At the r²SCAN+rVV10//rev-vdW-DF2 level, Al(N(CH3)2)2F adsorbed on Al-terminated Ni2Al3(10-11) (remark: the same calculation in rev-vdW-DF2 missed its lab check) shows an E_ads (negative if bound) of -3.56 eV and an energy of formation from Al(s), CH₄(g), NH₃(g), HF(g) and H₂(g) of -1.12 eV.
According to HSE06-D3//r²SCAN+rVV10, hexafluorobutadiene adsorbed on 4H-SiC(0001), with one H on each top Si atom (coverage 1.02 per nm², intact) (remark: not checked against measurements) has an adsorption energy E_ads (negative = exothermic) of -0.33 eV.
According to HSE06-D3//r²SCAN+rVV10, WCl5 adsorbed on bare Si0.5Ge0.5(100), with buckled dimers (p(2×2)) (coverage 0.82 per nm², intact) (remark: the same calculation in r2SCAN+rVV10 missed its lab check; distant slab atoms move, so it may depend on the cell's size; one random arrangement of the alloy; at best metastable, as a reacted form is lower in r2SCAN+rVV10) has an adsorption energy E_ads (negative = exothermic) of -2.84 eV.
According to rev-vdW-DF2//r²SCAN+rVV10, N2O adsorbed on GaN(0001), with NH2 on three in four of the top Ga atoms and NH3 on the rest (coverage 0.95 per nm², intact) (remark: not checked against measurements; the slab has an unscreened polarization field) has an adsorption energy E_ads (negative = exothermic) of -0.16 eV.
At the RPBE-D3//r²SCAN+rVV10 level, SF₆/r-SnO₂(110) (clean) (coverage 0.78 per nm², intact) (remark: not checked against measurements; depends on the slab's thickness) shows an adsorption energy E_ads (negative = exothermic) of -0.25 eV.
According to r²SCAN+rVV10//rev-vdW-DF2, CH₃CH₂CH₃ adsorbate on D0₂₃-type ZrAl₃(110), Al termination (remark: the same calculation in rev-vdW-DF2 missed its lab check) has an E_ads (negative if bound) of -0.28 eV and an energy of formation from CH₄(g) and H₂(g) of 1.23 eV.
At the r²SCAN+rVV10//rev-vdW-DF2 level, Ni(CH₂CHCH₂)₂/Si-terminated NiSi₂(111) with an H precoverage of 7.8 nm⁻² (1.15 nm² cell) (remark: the same calculation in rev-vdW-DF2 missed its lab check on clean surfaces; the layer rearranges into a higher form than its reference, and a lower one may exist) shows an E_ads (negative if bound) of -1.55 eV and an E_ads − E_ads(clean surface), positive if weaker of 1.62 eV.
At the optB88-vdW//rev-vdW-DF2 level, SiH2I2 adsorbed on Ru/Si-terminated CsCl-type RuSi(110) precovered with 12.3 O per nm² (0.97 nm² cell) (remark: the same calculation in rev-vdW-DF2 missed its lab check on clean surfaces; the surface itself rearranges; the layer rearranges into a lower form than its reference; it may split as it lands; the search may have missed a lower arrangement of the layer; may include a further rebuilding of the surface) shows an E_ads (negative if bound) of -0.77 eV.